{"compound": "HfSiO₄", "space_group": "I4₁/amd", "system": "Ru at the Si position", "method": "DD-RSH-CAM", "remark": "less sure for a partly filled d or f shell", "(-3/-4) transition level above the valence band [eV]": 7.53, "(-3/-4) transition level below the conduction band [eV]": 1.36}
{"compound": "corundum (Al₂O₃)", "system": "Pt at the Al position, q = -3, Pt displaced from the lattice site, without electron-phonon scattering, isotropic average", "method": "HSE06 (partly with r2SCAN force constants) + T-matrix and Boltzmann transport", "remark": "the same calculation in r2SCAN missed its lab check on dopants that give free carriers; the defect's scattering is probably a little low; may not be converged in the phonon mesh", "defect density required to reduce the lattice thermal conductivity by 10% at 300 K [cm^-3]": 7.3e+18, "defect density required to reduce the lattice thermal conductivity by 50% at 300 K [cm^-3]": 1.1e+20}
{"compound": "unsupported 8-cation-layer Hf₀.₅Zr₀.₅O₂ (011) slab cleaved from the antipolar Pbca phase", "system": "hkl relative to a 10.0 Å × 5.2 Å × 5.1 Å cell, alternating Hf and Zr cation planes, each surface covered with 6 H₂O per 73 Å² cell", "method": "r2SCAN+rVV10", "remark": "not checked against measurements; some molecules are loosely bound and turn easily; sensitive to the arrangement of H", "interlayer relaxation between cation layers 7 and 8 relative to the bulk (numbered from the surface with the higher vacuum level) [%]": -2.6}
{"compound": "gaseous WOS2", "system": "name: oxodisulfidotungsten", "method": "binary-encounter-Bethe (BEB) theory on G0W0 levels//ωB97X-D3(BJ)", "remark": "not checked against measurements", "k_iz (Maxwellian, T_e = 2 eV) [m³/s]": 5.6e-16, "k_iz (Maxwellian, T_e = 3 eV) [m³/s]": 4.3e-15, "k_iz (Maxwellian, T_e = 5 eV) [m³/s]": 2.5e-14, "k_iz (Maxwellian, T_e = 10 eV) [m³/s]": 1.2e-13}
{"compound": "sulfur substituting for silicon with added hydrogen close to the interface between Si₃N₄ and Si(001)", "system": "located in Si, interface 1 at a distance of 3.3 Å", "method": "DFT-r2SCAN", "remark": "one site in one model; not checked against measurements", "energy required to remove the H atom to a free neutral atom at fixed defect charge +2 [eV]": 1.21, "energy required to remove the H atom to a free neutral atom at fixed defect charge +1 [eV]": 2.70, "binding energy E_b with respect to a free H atom (E_F at the Si VBM, E_b > 0 if bound) [eV]": 2.07, "binding energy relative to an isolated H atom with the Fermi level at Si midgap (positive = bound) [eV]": 2.45}
{"compound": "zircon-type ZrSiO₄", "system": "La at the Zr position next to a vacancy on the O sublattice, charge +2, spin 1/2, about C1 symmetry, nucleus: Si with 4 O at 1.61 to 1.65 Å, 2.89 Å from the atom with the most spin", "method": "DFT-HSE06", "remark": "the defect's images may have set the spin's place", "local spin population from Voronoi analysis [electrons]": -0.004, "N_s↑ − N_s↓ in the atom's PAW sphere [electrons]": -0.001, "local p-channel spin population (PAW-sphere projection) [electrons]": -0.003}
{"compound": "adsorbed CH₃O on Ru(0001) with preadsorbed O at 5.9 atoms/nm²", "system": "simulation cell of 1.02 nm² in the surface plane", "method": "rev-vdW-DF2", "minimum bond length from adsorbed-species oxygen to surface ruthenium [Å]": 2.13, "d(C–H) in the adsorbate [Å]": 1.10, "d(C–O) in the adsorbate [Å]": 1.44}
{"compound": "Nb", "space_group": "Im-3m", "system": "B at an interstitial site, most favorable site, B 6-fold coordinated to Nb, μ_B referenced to B₂H₆ consumed and H₂ formed", "method": "PBEsol on rescaled r2SCAN geometries", "remark": "the same calculation in r2SCAN missed its lab check on heats of solution", "solution energy without ZPE correction [eV]": 0.21, "zero-point-corrected dissolution energy (zero-point term from r²SCAN) [eV]": -0.11}
{"compound": "amorphous ternary oxide containing gallium and zinc in a mole ratio of 1 to 1", "system": "Ga atom (bonded to 4 O at 1.83 to 1.85 Å), defect-free, melt-quenched sample 5", "method": "r2SCAN with semicore states", "remark": "such values missed their lab check; a learned potential made the glass", "gallium-71 quadrupolar coupling C_Q [MHz]": -12.3}
{"compound": "a-HfO₂ with an areal OH density of 6.7 nm⁻²", "system": "recoil ejection of Hf from the surface, outward normal impulse on the hafnium atom, bound to the surface via 7 oxygen neighbors and recessed 4.27 Å from the highest atom, recoil energy 27.55 eV, one trajectory in a 1.19 nm² cell at 0 K", "method": "r2SCAN molecular dynamics", "remark": "a learned potential made the glass", "emission angle θ with respect to the surface normal as the HfO₃ comes clear [degrees]": 10, "E_trans,∥(HfO₃) on clearing the surface [eV]": 0.12, "E_kin (rot. + vib.) of the outgoing HfO₃ as it escapes the surface [eV]": 0.95, "kinetic energy E_k of the slab as the HfO₃ comes free of the surface [eV]": 2.84, "maximum substrate atom displacement at the moment of HfO₃ escape [Å]": 1.87}
{"compound": "a-In–Ga–Zn–O with cation ratio In:Ga:Zn = 3:1:1", "system": "O atom (bonded to 2 In and 2 Ga; 3.66 Å from the defect) at an O vacancy with one H 3.6 Å away (charge -1; as H on metal; the missing O was bonded to 3 In; the metals nearest to the vacant site are Ga at 1.7 Å, In at 1.7 Å, In at 2.3 Å, In at 3.1 Å and In at 3.1 Å)", "method": "DFT-r2SCAN", "remark": "not checked against measurements; a learned potential made the glass; it may ionize in a larger cell; metals trap two of the electrons, and in HSE06 such forms are almost never as stable as charge +1; without the cell's charged background, about 0.2 eV higher per unit of positive charge; with the core hole its sign may differ", "initial-state O 1s core-level shift (CLS) from the mean O binding energy in the defect-free film [eV]": 0.08, "ΔE_B(O 1s, initial state) with respect to the same site in the defect-free cell [eV]": -0.26}
{"compound": "a bilayer of HfSSe (Se-Hf-S from the bottom) on HfSSe (S-Hf-Se from the bottom) in AbC AbC stacking", "system": "sites lettered from the bottom, anions in capitals", "method": "optB86b-vdW", "remark": "not checked against measurements", "interlayer C-mode frequency (rigid-layer approximation) [cm⁻¹]": 16.7, "rigid-layer breathing mode frequency [cm⁻¹]": 29.7}
{"compound": "clean p(2×2)-reconstructed Si(100) surface with asymmetric (buckled) dimers after uptake of 0.8 S atoms/nm²", "system": "reaction H2S(g) → S(surface) + H2(g), lateral cell area of 1.18 nm²", "method": "r2SCAN+rVV10", "remark": "this method missed its lab check on metals", "ΔE_r averaged over coverage from 0 to this value [eV]": -1.73}
{"compound": "a-In–Ga–Zn–O with cation ratio In:Ga:Zn = 1:1:2", "system": "O atom (bonded to 1 In, 1 Ga and 1 Zn; 3.33 Å from the defect) at an O vacancy holding one H (charge -1; as H on metal; the missing O was bonded to 1 In, 1 Ga and 2 Zn; nearest metals In at 1.7 Å, Zn at 2.1 Å, Zn at 2.2 Å, Ga at 2.6 Å and Ga at 3.5 Å)", "method": "DFT-r2SCAN", "remark": "such values missed their lab check; a learned potential made the glass; metals trap two of the electrons, and in HSE06 such forms are almost never as stable as charge +1", "C_Q(¹⁷O) [MHz]": -3.28, "quadrupolar asymmetry parameter η_Q": 0.73}
{"compound": "NH₃-assisted hydrolysis of the Si–Si bond in the silicon cluster model SiH(OH)₂-SiH₃ in aqueous solution", "system": "3 additional explicit water molecules, 1 M etchant, associative pathway, not the lowest path found", "method": "DLPNO-CCSD(T)/CBS//B3LYP-D4 plus ωB97M-V/SMD solvation", "remark": "this method missed its lab check", "Gibbs energy of activation at 25 °C taken as the largest increase from the reactants or any preceding minimum [kJ/mol]": 60.3}
{"compound": "amorphous ternary oxide containing indium and zinc in a mole ratio of 5 to 1", "system": "Zn atom (bonded to 5 O; 3.21 Å from the defect) at an O vacancy holding two H (charge 0; as two H on metals; the missing O was bonded to 2 In and 1 Zn; nearest metals Zn at 1.9 Å, In at 2.2 Å, In at 2.4 Å, Zn at 3.2 Å and In at 3.4 Å)", "method": "LAK on r2SCAN geometries", "remark": "such values missed their lab check; a learned potential made the glass; the structure isn't a minimum in HSE06", "⁶⁷Zn C_Q [MHz]": -11.5}
{"compound": "amorphous ternary oxide containing indium and zinc in a mole ratio of 1 to 2", "system": "O atom (bonded to 2 In and 2 Zn; 2.69 Å from the defect) at an O vacancy with two H 4.1 and 4.2 Å away (charge 0; as two H on metals; the missing O was bonded to 4 In; the metals nearest to the vacant site are In at 2.3 Å, In at 2.6 Å, In at 2.6 Å, In at 2.8 Å and Zn at 3.0 Å)", "method": "HSE06 on r2SCAN geometries", "remark": "such values missed their lab check; a learned potential made the glass", "C_Q(¹⁷O) [MHz]": 3.72}
{"compound": "clean In₀.₅Ga₀.₅As(110)", "system": "Cl atom (bonded to As of the surface) of reacted Cl2 (split into Cl (on In) and Cl (on As)), surface coverage 0.69 nm⁻²", "method": "PBEsol ΔSCF on r2SCAN+rVV10 geometries", "remark": "not checked against measurements; the alloy is an ordered stand-in; other products may be lower", "BE(Cl 2p3/2) − BE(Cl 2p3/2, Cl bonded to Cl in Cl₂ gas) [eV]": -4.43}
{"compound": "the gas-phase protolysis SiF4 + CH3CH2OH → SiF3OCH2CH3 + HF", "method": "transition-state theory with Eckart tunneling on ωB97M-V//ωB97X-D3(BJ)", "remark": "this method missed its lab check on rates", "log₁₀ of the rate coefficient in cm³ molecule⁻¹ s⁻¹ at 100 °C in the high-pressure limit": -24.1, "log₁₀ of the rate coefficient in cm³ molecule⁻¹ s⁻¹ at 200 °C in the high-pressure limit": -22.1, "log₁₀ of the rate coefficient in cm³ molecule⁻¹ s⁻¹ at 300 °C in the high-pressure limit": -20.7, "log₁₀ of the rate coefficient in cm³ molecule⁻¹ s⁻¹ at 400 °C in the high-pressure limit": -19.7}
{"compound": "a 4-atom Bi cluster on Pt(111)", "system": "lowest flat-lying form", "method": "r2SCAN+rVV10", "minimum Bi–Bi distance within the cluster [Å]": 3.70, "shortest adsorbate–Pt(surface) distance [Å]": 2.63, "sum of the Bader charges of the cluster atoms [e]": 2.51, "net Hirshfeld spin moment of the cluster [Bohr magnetons]": 0.0, "cluster–support adhesion energy, E_adh (gas-phase cluster fixed in the adsorbed geometry as reference, positive for binding) [eV]": 15.07}
{"compound": "reaction Rh(acac)(cod)* → Rh(acac)* + cod* on Rh(111) precovered with 0.6 acac per nm²", "system": "1.57 nm² cell, acac: acetylacetonate, cod: 1,5-cyclooctadiene", "method": "optB88-vdW//rev-vdW-DF2", "remark": "the same calculation in rev-vdW-DF2 missed its lab check on clean surfaces' barriers; DFT didn't follow the whole path", "E_TS − E_IS, with the adsorbed reactant as initial state [eV]": 1.73, "transition-state level on the energy profile, with the gas-phase reactant as zero [eV]": -1.03}
{"compound": "TiN", "space_group": "Fm-3m", "system": "C migration by the interstitial mechanism, at rest C takes a site of N and pushes that atom out", "method": "PBEsol on rescaled r2SCAN geometries", "remark": "not checked against measurements; a lower path may have been missed", "migration energy for three-dimensional diffusion excluding zero-point energy [eV]": 1.53, "3D diffusion barrier with r2SCAN zero-point correction [eV]": 1.50}
{"compound": "polar Pca2₁ phase of ZrO₂ with 3.12 cat.% Al and 3.12 cat.% V", "system": "mechanically free, single Zr₃₀AlVO₆₄ SQS, monodomain, long axis as 1, polarization as 3, sign of P taken from the fluorite reference", "method": "DFT (LDA)", "remark": "not checked against measurements", "elastic stiffness coefficient c44 (Voigt notation) [GPa]": 75, "elastic stiffness coefficient c55 (Voigt notation) [GPa]": 78, "elastic stiffness coefficient c66 (Voigt notation) [GPa]": 111}
{"compound": "Pca2₁ ZrO₂ with 6.25% Er on cation sites, compensated by vacancies on 1.56% of O sites", "system": "(001)-oriented film at -2% epitaxial strain, biaxial, one Zr₃₀Er₂O₆₃ special quasirandom structure, uniform switching in which polar layers become spacers and vice versa", "method": "HSE06 on r2SCAN+rVV10 geometries", "remark": "not checked against measurements", "switching barrier E_b [meV per formula unit]": 34.9}
{"compound": "rutile TiO2", "space_group": "P42/mnm", "system": "Fe on Ti's site, net spin 5 μB at charge -1 and 4 μB at charge -2", "method": "DFT-HSE06", "remark": "depends on the cell's size", "configuration coordinate displacement ΔQ for the -1/-2 transition [amu^½ Å]": 2.86, "largest atomic displacement between the -1 and -2 charge states [Å]": 0.11}
{"compound": "interstitial hydrogen near the interface between amorphous ZrO₂ and the underlying amorphous Al₂O₃", "system": "0.3 Å deep in the amorphous Al₂O₃ measured from interface #2, number of bonds: 1 to O for charge +1 e, 2 to Zr for charge -1 e", "method": "DFT-HSE06", "remark": "one site in one model; its depth differs with its charge; this method missed its lab check", "ε(+1/-1) − E_VBM, a-ZrO₂ [eV]": 3.61, "(+1/-1) charge transition level below the CBM of amorphous ZrO₂ [eV]": 1.45, "ε(+1/-1) − E_VBM, a-Al₂O₃ [eV]": 3.22, "(+1/-1) charge transition level below the CBM of amorphous Al₂O₃ [eV]": 2.22}
{"compound": "polar orthorhombic (Pca21) ZrO2 with Sr on 3.12% of the cation sites and Nb on 6.25% of the cation sites", "system": "stress-free, one quasi-random Zr29Nb2SrO64 cell, uniform polarization reversal through the tetragonal structure", "method": "HSE06 on r2SCAN+rVV10 geometries", "remark": "not checked against measurements", "switching barrier E_b [meV per formula unit]": 32.5}
{"compound": "monoclinic (P21/c) Hf0.5Zr0.5O2 with Y on 12.5% of the cation sites and compensating vacancies on 3.12% of the O sites", "system": "clamped to the polar phase's (001) plane at -2% biaxial strain, in its own lowest orientation, one quasi-random Hf14Zr14Y4O62 cell", "method": "HSE06 on r2SCAN+rVV10 geometries", "remark": "not checked against measurements", "top of the occupied states relative to that of the polar orthorhombic Pca2_1 film, anion-aligned [eV]": -0.11, "conduction-band-minimum shift from the polar Pca21 film's value, anion-aligned [eV]": -0.28}
{"compound": "N vacancy decorated with 2 F atoms in the interfacial region of Si₃N₄ on the polar faces of GaN", "system": "a-Si₃N₄/GaN(000-1) N-face, interface 2, 1.4 Å into the a-Si₃N₄", "method": "HISS", "remark": "one site in one model; not checked against measurements", "total detachment energy of 2 F to free atoms at unchanged charge state +1 [eV]": 9.61, "total detachment energy of 2 F to free atoms at unchanged charge state 0 [eV]": 10.01, "total detachment energy of 2 F to free atoms at unchanged charge state -1 [eV]": 10.91, "binding energy relative to 2 free F atoms (positive if bound), Fermi level at the VBM of GaN [eV]": 10.79, "E_bind (positive = bound) referenced to 2 F atoms in vacuum, E_F = (E_VBM + E_CBM)/2 of GaN [eV]": 9.61, "E_b relative to 2 isolated F atoms (E_b > 0 if bound), E_F at the conduction band minimum of GaN [eV]": 10.91}
{"compound": "a single Cr adatom at a B step (with a triangular microfacet) of Au(111)", "method": "transition-state theory on RPBE with r2SCAN+rVV10's prefactor", "remark": "the same calculation in r2SCAN+rVV10 missed its lab check on barriers; the prefactor is assumed, and may be tenfold off; only a scale, as the barrier is under 3 kT", "step-down rate per path via exchange with a step-edge atom at 25 °C [s⁻¹]": 1.6e+11, "step-down rate per path via exchange with a step-edge atom at 100 °C [s⁻¹]": 2.7e+11, "step-down rate per path via exchange with a step-edge atom at 250 °C [s⁻¹]": 4.9e+11, "step-down rate per path via exchange with a step-edge atom at 400 °C [s⁻¹]": 6.8e+11}
{"compound": "wurtzite ZnO", "space_group": "P63mc", "system": "P on O's site, net spin 1 μB at charge 0 and 0 μB at charge -1", "method": "DD-r2SCAN + one-dimensional multiphonon theory with HSE06 coupling", "remark": "from an extrapolated curve; other routes probably dominate; such values missed their lab check badly, and real capture can be far faster", "σ_p(T = 300 K) for direct multiphonon capture of a hole at a defect of charge -1 [cm²]": 1.9e-23}
{"compound": "the aqueous cleavage of the W-O bond of WO2(OH)-OWO2OH (a cluster model of WO3) by acetic acid", "system": "3 further explicit waters, etchant at 1 mol/L, a path on which the metal first binds the new group", "method": "ωB97M-V/SMD//B3LYP-D4", "remark": "this method missed its lab check; the metal has fewer neighbors than in many solids, so may react far more easily than its film; the metal may hold too few waters; ωB97M-V's barriers on metals are below measured ones; forms with a further bridge, which can be much lower, were left out", "ΔE‡_elec(gas) contribution to ΔG‡ (25 °C) [kJ/mol]": -86.5, "ΔΔG‡_solv (continuum model, 25 °C) [kJ/mol]": 137.7, "ZPE contribution to ΔG‡ at 25 °C [kJ/mol]": -7.8, "thermal enthalpy contribution to the Gibbs free energy of activation at 25 °C [kJ/mol]": -0.4, "−TΔS‡ at 25 °C [kJ/mol]": -0.6}